Computed values

formula	symmetry	theory	result
YCuMgSe3	Cmcm	r2SCAN	average net Bader charge per Y atom 1.92 e; average net Bader charge per Cu atom 0.25 e; average net Bader charge per Mg atom 1.70 e; average net Bader charge per Se atom -1.29 e
ordered Rb1.5Na0.5ZnF4	P-3m1	r2SCAN	average net Bader charge per Rb atom 0.91 e; average net Bader charge per Na atom 0.90 e; average net Bader charge per Zn atom 1.43 e; average net Bader charge per F atom -0.81 e
InCrSe3	Pnma	r²SCAN+rVV10	average net Bader charge per In atom 1.12 e; average net Bader charge per Cr atom 1.27 e; average net Bader charge per Se atom -0.80 e
ordered Ta0.5Nb0.5	Pm-3m	r2SCAN	average net Bader charge per Ta atom -0.10 e; average net Bader charge per Nb atom 0.10 e
Mg5AgAl	C2/c	r2SCAN	average net Bader charge per Mg atom 1.13 e; average net Bader charge per Ag atom -3.04 e; average net Bader charge per Al atom -2.45 e
RuCu2Al3	P4/mmm	r2SCAN	average net Bader charge per Ru atom -2.69 e; average net Bader charge per Cu atom -1.22 e; average net Bader charge per Al atom 1.71 e
Ba3Ge2Si	Pnma	r2SCAN	average net Bader charge per Ba atom 1.13 e; average net Bader charge per Ge atom -1.33 e; average net Bader charge per Si atom -0.73 e
ScCu2Ge2	P4/nmm	r2SCAN	average net Bader charge per Sc atom 1.61 e; average net Bader charge per Cu atom -0.30 e; average net Bader charge per Ge atom -0.51 e
Cs2NaPbBr5	Cmc21	r²SCAN+rVV10	average net Bader charge per Cs atom 0.83 e; average net Bader charge per Na atom 0.87 e; average net Bader charge per Pb atom 1.20 e; average net Bader charge per Br atom -0.75 e
Ti2O3	Cc	r²SCAN+U	average net Bader charge per Ti atom 2.03 e; average net Bader charge per O atom -1.35 e
Ni2In-type MnCoSi	-	r2SCAN	average net Bader charge per Mn atom 0.65 e; average net Bader charge per Co atom -0.66 e; average net Bader charge per Si atom 0.01 e
Na2CeMgSe4	P2/m	r²SCAN+rVV10	average net Bader charge per Na atom 0.86 e; average net Bader charge per Ce atom 1.86 e; average net Bader charge per Mg atom 1.69 e; average net Bader charge per Se atom -1.31 e